First-principles data

Within HISS, chlorine substituting for oxygen in amorphous indium gallium zinc oxide (In:Ga:Zn = 1:4:1) (at an O site originally bonded to Zn at 1.96 Å, Zn at 1.98 Å, Ga at 2.02 Å, In at 2.17 Å, Fermi level at the conduction band minimum, against ½Cl2 and ½O2) (remark: a learned potential made the glass; not checked against measurements; one site in one model) is found to have a formation energy in charge state +1 of 2.94 eV and a formation energy in charge state -1 of 3.37 eV.

an isolated slab with 6 metal-atom layers built from bulk ferroelectric Pca21 Hf0.5Zr0.5O2 in the (001) orientation (polar axis c, Hf and Zr in alternate planes, with 1 × (Cl⁻ added on the positive face and H⁺ added on the negative face) per 26 Å² cell) was studied in r2SCAN+rVV10 (remark: not checked against measurements), where its average cation Bader charge in cation layer 1 (counted from the positive polar surface) equals 2.60 e, its average cation Bader charge in cation layer 2 (counted from the positive polar surface) equals 2.67 e, its average cation Bader charge in cation layer 3 (counted from the positive polar surface) equals 2.67 e, its average cation Bader charge in cation layer 4 (counted from the positive polar surface) equals 2.67 e, its average cation Bader charge in cation layer 5 (counted from the positive polar surface) equals 2.67 e and its average cation Bader charge in cation layer 6 (counted from the positive polar surface) equals 2.62 e.